Calculated properties

| formula | system | method | remark | ¹⁷O isotropic hyperfine coupling constant [MHz] | A_dip(¹⁷O) (A∥ = A_iso + 2A_dip) [MHz] |
|---|---|---|---|---|---|
| low quartz (silicon(IV) oxide) | defect pair of As at the Si position and a vacant O site (AsSi–VO), charge 0, spin 1/2, about C1 symmetry, nucleus: O with 2 Si at 1.62 Å, 1.62 Å from the atom with the most spin, the lower in isotropic coupling's size of 2 such | r2SCAN on HSE06 geometries | in a test radical the isotropic part was over 25% off the all-electron value | -54.3 | -9.18 |